Computed values

At the DFT-PBEsol level, wurtzite GaN co-doped with Mg (4.17% of cation sites) and Si (4.17% of cation sites) (zero pressure, one Ga44Mg2Si2N48 SQS) (remark: not checked against measurements) shows a unit-cell parameter a of 3.178 Å and a lattice constant c of 5.177 Å. At the harmonic transition-state theory on r2SCAN+rVV10//rev-vdW-DF2 level, the reaction Ti(N(CH3)2)2(Cp)* → Ti(N(CH3)2)2* + (Cp)* on Si-terminated TiSi(210) (axes b < c < a) (remark: the same calculation in rev-vdW-DF2 missed its lab check on barriers; the saddle has no imaginary mode on a rigid slab; the surface itself rearranges; DFT didn't follow the whole path) shows a log10 of the forward rate constant in s⁻¹ at 200 °C of 5.3, a log10 of the forward rate constant in s⁻¹ at 300 °C of 6.9, a log10 of the forward rate constant in s⁻¹ at 400 °C of 7.9 and a base-10 logarithm of the per-site reverse rate constant in s⁻¹ at 300 °C and unit coverages of 8.5. According to HISS, V_O defect in the interface region of a-HfO2 on a-Al2O3 (0.1 Å into the amorphous Al2O3 from interface 1, total charge +1, reaction: H in the O vacancy → the vacancy + H on a nearby anion) (remark: one path at one site in one model; not checked against measurements) has an activation energy of the forward reaction of 2.28 eV, a reverse energy barrier of 0.18 eV and an energy change of the reaction (products minus reactants) of 2.10 eV. According to PBEsol + Boltzmann transport with a constant mean free path, ReGa3 (#136) (structure optimized with r2SCAN) (remark: not checked against measurements) has a Δρ⊥/ρ0 (orbital, averaged over three axes, Bλ = 100 T·nm) of 2.4 %, a Δρ⊥/ρ0 (orbital, averaged over three axes, Bλ = 1000 T·nm) of 60 %, a relative resistivity change from orbital motion in a longitudinal magnetic field, averaged over three axes at Bℓ = 100 T nm of 1.2 % and a relative resistivity change from orbital motion in a longitudinal magnetic field, averaged over three axes at Bℓ = 1000 T nm of 20 %. At the DFT-HSE06 level, Ga hopping between interstitial positions in HfZrO4 (#7) (an ordered alloy, path: the lowest for long-range travel along one line, charge +1) (remark: a rival form or path lies close; not checked against measurements) shows an activation volume for migration (positive when the barrier increases with pressure) of 10.7 Å^3, a slope of migration energy vs. tensile biaxial strain in the (001) plane of -249 meV/% and a slope of the hopping barrier versus tensile strain for uniaxial loading along [100] of -84 meV/%. At the r2SCAN+rVV10 level, one copper atom on a free-standing, defect-free hexagonal BN monolayer (as adsorbed) (remark: this method missed its lab check) shows a vertical distance from the sheet midplane of 2.12 Å. According to rev-vdW-DF2//r2SCAN+rVV10, the reaction [C6H6N]* + Hf(MeCp)2Me(OMe) → Me* + [C6H6N]Hf(MeCp)2(OMe)* (Hf(MeCp)2Me(OMe) = methoxo(methyl)bis(methylcyclopentadienyl)hafnium) at a full inhibitor layer of aniline (bound by aniline → C6H6N* + ½ H2; 1.9 per nm²) on pristine Ru(0001) (cell footprint 1.57 nm²) (remark: not checked against measurements) has a transition-state energy relative to the separated reactants of -0.21 eV, an activation energy Ea referenced to the adsorbed state of 0.69 eV and a reaction energy from the separated reactants to the adsorbed products of -1.38 eV. At the ωB97M-V//ωB97X-D3(BJ) level, the gas-phase dissociative ionization e⁻ + Ge(CH2tBu)Cl3 → Ge(CH2tBu)Cl2 + Cl⁺ + 2 e⁻ (remark: not checked against measurements) shows a thermodynamic threshold energy at 0 K of 16.95 eV. At the HSE06 on r2SCAN geometries level, an In atom (neighbours O at 2.03, 2.10, 2.11 and 2.13 Å; nearest metal Zn at 2.99 Å; 2.29 Å from the defect) at an O vacancy (charge +1; the missing O was bonded to 3 In; nearest metals In at 2.1 Å, In at 2.3 Å, In at 3.0 Å, Zn at 3.4 Å and Zn at 3.4 Å) in amorphous In-Ga-Zn oxide (In:Ga:Zn = 3:1:2) (remark: a learned potential made the glass; it may ionize in a larger cell; this form is never the stable one in HSE06) shows an integrated s spin density within the atom's PAW sphere of 0.017 electrons, a p-orbital spin population in the atom's PAW sphere of 0.007 electrons and a l = 2 spin population in the atom's PAW augmentation sphere of 0.005 electrons. According to rev-vdW-DF2 on r2SCAN+rVV10 geometries, one Al atom on free-standing monolayer h-BN with a four-atom hole (one B and its three neighbours) (remark: not checked against measurements) has an energy barrier for passing through the monolayer from the landing site of 2.01 eV. At the ωB97M-V//PBE0-D3(BJ) level, the gas-phase reaction ZrCpH3 → ZrCpH2 + H (remark: not checked against measurements) shows a bond dissociation enthalpy, ΔH_298 of 307.3 kJ/mol, a reaction free energy at 298 K and 1 bar of 274 kJ/mol, a reaction free energy at 500 K and 1 bar of 251 kJ/mol and a reaction free energy at 700 K and 1 bar of 228 kJ/mol. According to r2SCAN+rVV10, AlCl3(ads) on bare β-phase Ga2O3(010) (adsorbed without dissociation, 0.73/nm²) (remark: not checked against measurements; the surface is metastable, as it has a lower form; at best metastable, as a reacted form is lower in r2SCAN+rVV10) has an E(adsorbate/surface) − E(surface) − ½E(Al2Cl6) of -2.92 eV. At the scalar-relativistic Hartree-Fock level, a neutral Fe atom interacting with a neutral Mo atom in vacuum (lowest-energy electronic solution found, vs. two non-interacting atoms) (remark: not checked against measurements) shows an interatomic potential energy U(r) at r = 1.2 Å of 41.83 eV, an interatomic potential energy U(r) at r = 1.3 Å of 27.90 eV, an interatomic potential energy U(r) at r = 1.4 Å of 20.01 eV, an interatomic potential energy U(r) at r = 1.5 Å of 14.71 eV, an interatomic potential energy U(r) at r = 1.6 Å of 10.99 eV and an interatomic potential energy U(r) at r = 1.8 Å of 6.051 eV. At the rev-vdW-DF2 level, an ordered monolayer of the sulfonic acid C10H5F17O3S (R-SO3H → RSO3* + H*, R = 1H,1H,2H,2H-perfluorodecyl, H* on a surface anion) on bare (0001) surface of α-Al2O3 (surface density 2.56 molecules per nm², 1 in each cell) (remark: this kind of calculation missed its lab check; such changes were mostly too negative) shows a coating-induced vacuum level shift without band bending of 0.24 eV. At the DLPNO-CCSD(T)/CBS//B3LYP-D4 plus ωB97M-V/SMD solvation level, the oxidation of the Si–Si bond in the silicon cluster model Si(SiH3)F2-SiH3 by ClO⁻ in aqueous solution (multistep oxidation in 1 M etchant with 3 extra explicit solvent waters) (remark: this method missed its lab check) shows a Gibbs free energy of association of the separated reactants into the reactant complex at 25 °C of 40.0 kJ/mol, a free energy of the adduct intermediate relative to the isolated reactants at 25 °C of -9.2 kJ/mol, a Gibbs energy of the second transition state relative to the separated reactants (Si-O forms, Si-Si breaks and O-Cl breaks, 25 °C) of 10.4 kJ/mol and a ΔGPC relative to isolated reactants (T = 25 °C) of -509.5 kJ/mol. According to DFT-r2SCAN, Re segregated at the Σ5 (310)[001] symmetric tilt grain boundary in bcc Mo (one solute per 0.78 nm² of GB, occupying the most loosely packed Mo site) (remark: this method missed its lab check) has a ΔE_seg (bulk Mo substitutional reference, negative = exothermic segregation) of 0.00 eV. At the DFT-HSE06 level, the vacancy–Be complex (VGa–BeGa) in GaN (ground-state configuration along the migration path) (remark: the pair may not be bound; a rival form or path lies close; not checked against measurements) shows a relaxation volume of the defect with charge -4, electron chemical potential at the VBM of -0.3 Å^3 and a charge-state -4 relaxation volume, Fermi level pinned to the conduction band edge of -24.7 Å^3. According to HISS, a missing In atom (VIn) in bixbyite In2O3 (In site with O coordination number 6 and average bond distance 2.19 Å, supercell moment 1 μB for charge 0, 0 μB for charge -1) (remark: one charge is never the lowest (negative U); the host also self-traps holes; such barriers missed their lab check, and real ones can be far lower) has an Eb,p (classical, CC diagram, q = -1 before capture) of 0.21 eV and a non-radiative hole-capture barrier by Marcus theory, starting from charge state -1 of 0.16 eV. At the HSE06 on r2SCAN geometries level, a Zn atom (bonded to 4 O; 2.98 Å from the defect) at an O vacancy holding one H (charge +1; as H on metal; the missing O was bonded to 2 In and 1 Zn; nearest metals In at 1.9 Å, In at 2.2 Å, Zn at 3.0 Å, Ga at 3.2 Å and In at 3.7 Å) in amorphous In-Ga-Zn oxide (In:Ga:Zn = 3:1:1) (remark: such values missed their lab check; a learned potential made the glass; includes a lasting rearrangement of the glass) shows a zinc-67 quadrupolar coupling C_Q of -24.9 MHz. At the optB88-vdW//rev-vdW-DF2 level, the reaction CH3I* → CH3* + I* on Si-terminated TaSi2(10-12) (remark: the same calculation in rev-vdW-DF2 missed its lab check) shows an ETS − EIS, with the adsorbed reactant as initial state of 0.59 eV and an Ea,app (from the gas-phase reactant) of -0.01 eV. At the r2SCAN+rVV10 level, MeCHO adsorbed on Si(100)-(2×1), with one Cl on each dimer atom (coverage 0.85 per nm², intact) (remark: at best metastable, as a reacted form is lower in r2SCAN+rVV10) shows a shortest non-bonded adsorbate O to surface Cl distance of 3.22 Å, a largest change in C–O bond distance upon adsorption of 0.002 Å, a largest C-C bond length change upon adsorption of -0.001 Å and a largest change in C–H bond distance upon adsorption of 0.001 Å. At the rev-vdW-DF2 level, Al(hfac)(CH3)2 adsorbed on Rh(111) (hfac: hexafluoroacetylacetonate) (remark: a bond is so stretched that an adsorbate may be little more than its pieces; some starts fell apart, so it may be short-lived) shows a change in zero-point energy upon adsorption of -0.07 eV, an adsorbate net charge from Bader charge analysis of -0.31 e, a work function shift on adsorption at 1 adsorbate per 1.57 nm² of -0.08 eV and an ω_max of the adsorbate (harmonic) of 3059 cm-1. At the r2SCAN-D4//ωB97X-D3(BJ) level, the gas-phase ion-pair formation e⁻ + Ti(SiH3)(OMe)3 → Ti(SiH3)(OMe)2⁺ (rearranged) + OCH3⁻ + e⁻ (remark: not checked against measurements; a ground state's spin is unsure) shows a thermodynamic threshold energy at 0 K of 9.86 eV. According to DFT-r2SCAN, a Zn atom (neighbours O at 1.93, 1.97 and 1.99 Å; H at 1.60 Å; nearest metal In at 2.82 Å; 1.6 Å from the defect) at interstitial H (charge -1; as H on metal; nearest metals Zn at 1.6 Å, In at 2.0 Å, Zn at 2.3 Å, Zn at 2.8 Å and In at 3.3 Å) in amorphous In-Zn oxide (In:Zn = 1:2) (remark: such values missed their lab check; a learned potential made the glass; usually not the lowest form at this charge) has a zinc-67 quadrupolar coupling C_Q of 16.0 MHz and an asymmetry parameter η of the electric field gradient tensor of 0.89.